{"compound": "4H-SiC", "space_group": "P63mc", "system": "C on Si's site next to Cl on C's site, 4H polytype, charge 0, spin 1/2, on the hexagonal site of C and the quasi-cubic site of Si, about Cs symmetry, nucleus: Si with 3 C at 1.83 Å, 1 Cl at 2.51 Å and 2 Si at 2.64 to 2.65 Å, with the most spin", "method": "HSE06 hybrid DFT", "remark": "the isotropic part lacks core polarization", "principal ²⁹Si hyperfine value (smallest in size) [MHz]": -82.9, "principal ²⁹Si hyperfine value (middle in size) [MHz]": -83.0, "principal ²⁹Si hyperfine value (largest in size) [MHz]": -222}